Calculated properties

cubic BaS (100)/PbFCl-type LaSF (001) interface by r2SCAN+rVV10 → work of separation 0.349 J/m², shortest distance across 3.21 Å, interface dipole -0.632 eV
1T-TaS2 contact to MoSe2 monolayer by r2SCAN+rVV10 with HSE06 band edges (remark: this method failed a lab check: a barrier's change between two contacts, against spectra) → electron barrier 1.23 eV, hole barrier 0.573 eV
Si0.5Ge0.5/Si0.625Ge0.375, (001) orientation, at the in-plane lattice constant of Si0.75Ge0.25 by HSE06 with spin–orbit coupling → electron barrier from the first layer into the second -0.0545 eV, hole barrier from the first layer into the second 0.128 eV, theoretical first layer's gap 0.902 eV, theoretical second layer's gap 0.976 eV
cubic AuZn (111)/hexagonal BN (0001) interface by r2SCAN+rVV10 → shortest distance across 3.04 Å, interface dipole 0.919 eV
P3121 Te(10-10) on F-43m BeS(110) by r2SCAN+rVV10 → work of separation 0.217 J/m², shortest distance across 3.29 Å, interface dipole -0.113 eV
F-43m GaP(110) on Fm-3m CeO2(110) by r2SCAN+rVV10 → work of separation 1.46 J/m², shortest distance across 1.91 Å, interface dipole 2.27 eV
In0.6875Ga0.3125As0.5625P0.4375/In0.3125Ga0.6875As0.8125P0.1875, (001) orientation, at the in-plane lattice constant of InP by HSE06 with spin–orbit coupling → electron barrier from the first layer into the second 0.0131 eV, hole barrier from the first layer into the second -0.180 eV, theoretical first layer's gap 0.884 eV, theoretical second layer's gap 0.717 eV
cubic Ge (111) covered by rhombohedral Al2O3 (0001) by r2SCAN+rVV10 with HSE06 band edges → valence offset (film less substrate) -3.42 eV, conduction offset (film less substrate) 4.10 eV; vs measured: the interface of Ge with Al2O3: conduction band offset 2.1 eV (Al2O3's edge is the higher, film, ALD oxide, threshold extrapolated to zero field, Ge gap subtracted, internal photoemission)